DFT results

Task: estimate the HSE06 result for Sn on Ga's site next to a vacancy of Ga in InGaZnO4 in P2/m (Ga and Zn ordered in rows, charge -1, spin 1/2, about C1 symmetry, nucleus: Zn with 4 O at 1.91 to 1.98 Å, 2.3 Å from the atom with the most spin) (remark: this charge is never the stable one; the isotropic part lacks core polarization).
Answer: smallest-magnitude principal value of the ⁶⁷Zn hyperfine tensor -19.3 MHz, zinc-67 hyperfine interaction along the principal axis of intermediate coupling strength -27.3 MHz and zinc-67 hyperfine interaction along the principal axis of strongest coupling -30.0 MHz

Q: What does HSE06 give for a N–N defect pair (N_O–N_O) in wurtzite zinc oxide (charge -1, spin 1/2, about Cs symmetry, nucleus: Zn with 1 N at 1.94 Å and 3 O at 1.99 to 2.02 Å, 1.94 Å from the atom with the most spin, mean of 2 alike) (remark: the isotropic part lacks core polarization)?
A: The smallest-magnitude principal value of the ⁶⁷Zn hyperfine tensor is -0.45 MHz, the zinc-67 hyperfine interaction along the principal axis of intermediate coupling strength is -2.45 MHz and the zinc-67 hyperfine interaction along the principal axis of strongest coupling is 7.08 MHz.